- TaSi2 [P6222], free-standing 1 nm diameter [0001] nanowire, 36 atoms per repeat, as Ta12Si24: RPBE on rescaled r2SCAN geometries (remark: partly reconstructed from the ideal cut) N(EF) 0.272 states/(eV atom)
- amorphous Ru65Ta35, melt-quenched: r2SCAN on PBEsol geometries (remark: a learned potential made the glass) electronic density of states at the Fermi energy 0.77 states/(eV atom)
- RhSi [Pnma], unsupported (010) film with a thickness of 0.46 nm, made, 3-atomic-layer-thick film: r2SCAN (remark: magnetic here, unlike the bulk, perhaps spuriously; functionals differ widely on its moments) N(EF) 0.549 states/(eV atom)
- NiSi [Pnma], randomly placed Ti atoms on Ni sites, 3.1 per 100 lattice sites, or 6% of the Ni sites: LDA on PBEsol geometries N(EF) 0.35 states/(eV atom)